## GaSb (F-43m), in tension along [210], other stresses relaxed
DFT-r2SCAN results
length of the most stretched Ga–Sb bond at 12.5% tensile strain: 2.779 Å
length of the most stretched Ga–Sb bond at 15% tensile strain: 2.809 Å
length of the most stretched Ga–Sb bond at 17.5% tensile strain: 2.838 Å
length of the most stretched Ga–Sb bond at 20% tensile strain: 2.868 Å
length of the most stretched Ga–Sb bond at 22.5% tensile strain: 2.891 Å
length of the most stretched Ga–Sb bond at 25% tensile strain: 2.915 Å